{"compound": "low quartz (SiO2)", "system": "complex of a S atom occupying an O lattice site and a Hf atom occupying a Si lattice site (SO–HfSi), charge +1, spin 1/2, about C1 symmetry, nucleus: S with 1 Si at 2.13 Å and 1 Hf at 2.74 Å, part of the defect and with the most spin", "method": "DD-PBE0 on HSE06 geometries", "remark": "the isotropic part lacks core polarization", "isotropic hyperfine parameter a for ³³S [MHz]": 27.1, "³³S anisotropic hf interaction constant b (A_parallel = a_iso + 2b) [MHz]": 85.2}
{"compound": "an O vacancy holding one H in amorphous Sn-Zn oxide (Sn:Zn = 1:2)", "system": "charge -1, with H bonded to Sn at 1.73 Å, Zn at 2.13 Å, and 2.55 Å from the nearest O", "method": "r2SCAN", "remark": "a learned potential made the glass; this method's wavenumbers just missed their lab check", "highest hydrogen mode frequency, harmonic [cm-1]": 1839, "QTAIM charge of H [e]": -0.39}
{"compound": "one Hf adatom on H-terminated Ru(0001) with H in every fcc hollow", "method": "r2SCAN+rVV10", "remark": "this method missed its lab check on metal adatoms; the adatom is metastable, as it's lower once it enters or rearranges the surface", "energy of adsorption from the free atom (negative for stable adsorption) [eV]": -5.794}
{"compound": "TiO2(s)", "space_group": "I41/amd", "system": "etch reaction TiO2(s) + 4 CH3COOH(g) → Ti(CH3COO)4(g) + 2 H2O(g)", "method": "ωB97M-V//r2SCAN+rVV10", "remark": "only r2SCAN+rVV10 has a lab check's verdict; the last uptake includes an O atom's return to its site", "energy of the overall reaction per atom removed [eV]": 0.56}
{"compound": "monoclinic HfO2", "space_group": "P21/c", "system": "Ag on Hf's site, charge 0, spin 1/2, about C1 symmetry, nucleus: Hf with 7 O at 2.04 to 2.26 Å, 2.1 Å from the atom with the most spin", "method": "PBEsol on HSE06 geometries", "net unpaired spin inside the atomic Voronoi polyhedron [electrons]": -0.006}
{"compound": "the reaction SiH2OCH(CH3)2* → SiHOCH(CH3)2* + H* on Si/Ti-terminated Ti5Si3(0001)", "method": "harmonic transition-state theory on RPBE//rev-vdW-DF2", "remark": "the program warned about an electronic state; the barrier may be too low, as DFT didn't follow the whole path", "log10(k1/s⁻¹), forward step, T = 200 °C": 5.7, "log10(k1/s⁻¹), forward step, T = 300 °C": 7.0, "log10(k1/s⁻¹), forward step, T = 400 °C": 7.9, "common logarithm of the rate constant of the back reaction in s⁻¹ per site, at 300 °C and unit coverages": 0.9}
{"compound": "V_O near the interface of HfO2/SiO2 on Si0.75Ge0.25(001) pseudomorphically strained to Si", "system": "2.6 Å into the amorphous SiO2 from interface 1, the upper (001) face of Si0.75Ge0.25 against SiO2, total charge 0, reaction: among the atoms of Si-Si + a free H atom, a step that breaks Si-H and forms Si-Si and Si-H", "method": "HSE06", "remark": "one path at one site in one model; the start was held apart, and is no minimum; not checked against measurements", "EIS relative to neutral site + free H atom [eV]": -0.44}
{"compound": "hydroxylated α-Al2O3(0001) slab bearing 15.3 bridging OH per square nanometer of surface", "system": "band of the antisymmetric Al-O stretch of OH bonded to two Al (mixed with the bend of OH bonded to two Al; one mode per cell) at the reacting site before the step O-H* + (O)2HfCl2* → (O)3HfCl* + HCl (earlier: HfCl4 binds at O-H and loses Cl as HCl, then the grafted group loses Cl as HCl to another O-H), 1.4 nm² cell", "method": "rev-vdW-DF2", "bond length averaged over the stretching bonds [Å]": 1.847}